Calculated properties

Ba5In4Sb6 [Pmmn]
functional: r²SCAN+rVV10, without spin-orbit coupling, over all directions
electron effective mass: 0.44 m_e

ThFe4Al8 [I4/mmm]
functional: DFT-r2SCAN
crystal density: 5.71 g cm⁻³
ΔE vs. competing phases: -36 meV/atom
cohesion energy: 4.46 eV atom⁻¹
DOS at the Fermi level: 0.49 per eV per atom

ScGaO<sub>3</sub> [P6<sub>3</sub>/mmc]
functional: DFT-r2SCAN
crystal density: 4.91 g cm⁻³
ΔE vs. competing phases: 14 meV/atom
cohesion energy: 6.04 eV atom⁻¹

MgNi<sub>2</sub>W<sub>3</sub>O<sub>12</sub> [P2/c]
functional: r²SCAN+U
heat of formation: -2.16 eV atom⁻¹

TaCo<sub>3</sub>Ga<sub>2</sub> [P-3m1]
functional: DFT-PBEsol
heat of formation: -0.35 eV atom⁻¹

Na<sub>2</sub>Cu<sub>2</sub>HfS<sub>4</sub> [C2/m]
functional: r²SCAN+rVV10
heat of formation: -1.22 eV atom⁻¹

CaMnSnO4 [Pnma]
functional: r²SCAN+U with independent particles and r²SCAN+U's gap, at long wavelengths
IPA birefringence Δn(0) in the static limit: 0.076
static refractive index in the independent-particle approximation: 2.07

AgAl<sub>3</sub>As<sub>2</sub>Te<sub>2</sub> [P-4m2]
functional: DFT-r2SCAN
modulus of rigidity (G): 26 GPa
Young's modulus E: 67 GPa

Rb<sub>2</sub>HfO<sub>3</sub> [Cmcm]
functional: DFT-r2SCAN
modulus of rigidity (G): 22 GPa
Young's modulus E: 58 GPa

monoclinic ZrO<sub>2</sub>
functional: DFT-r2SCAN
crystal density: 5.78 g cm⁻³
ΔE vs. competing phases: -364 meV/atom
cohesion energy: 7.53 eV atom⁻¹
experiment: density = 5.68 g/cm³ (α, monoclinic, 293 K), cohesive energy = 7.562 eV per atom (monoclinic, 0 K)

NiPdGe [P4/nmm]
functional: anisotropic Eliashberg theory in r²SCAN
anisotropic Eliashberg T<sub>c</sub> (r2SCAN, with any spin-orbit correction): 0.0 K

Sc<sub>2</sub>Co<sub>3</sub>Al [R-3m]
functional: DFT-r2SCAN
heat of formation: -0.37 eV atom⁻¹

CdZn<sub>3</sub>Te<sub>4</sub> [P-43m]
functional: DFT-r2SCAN
V/N: 30.2 Å3/atom

K<sub>2</sub>Pt<sub>3</sub>SnSe<sub>6</sub> [P-3m1]
functional: DFT-r2SCAN
r2SCAN-BTE phonon thermal conductivity at 300 K, maximised over all directions: 2.34 W/(m K)

ZrPtSn [F-43m]
functional: DFT-HSE06
calculated VBM–CBM gap: 1.32 eV

Mg<sub>2</sub>Al<sub>3</sub>CrS<sub>8</sub> [R-3m]
functional: Boltzmann equation in the hybrid HSE06
remark: without scattering by spins
κ<sub>ph</sub> anisotropy ratio (max/min, 300 K, HSE06-BTE): 1.19
phonon thermal conductivity κ<sub>ph</sub> in the direction where it is lowest, from the Boltzmann equation with HSE06 at 300 K: 12.13 W/(m K)
average lattice thermal conductivity at 300 K (HSE06): 12.9 W/(m K)